DFT results

DFT-r2SCAN run on Ge3P4 in P-43m finished: shortest Ge–P distance = 2.36 Å